Calculated properties

formula & case & functional & remark & ground-state intrinsic atomic orbital charge q_IAO of C [e] \\
\hline
SiO2-covered 4H-SiC(11-20) & C atom (bonded to 3 C at 1.51 to 1.53 Å; 0.5 Å from the defect's centre; 2.7 Å into the 4H-SiC from the interface) at a Si vacancy (charge +2; 2.2 Å into the 4H-SiC from the interface) in a stack & HSE06 hybrid DFT & one small model of the interface; includes a wider rearrangement of the stack; atoms move off their sites & 0.19 \\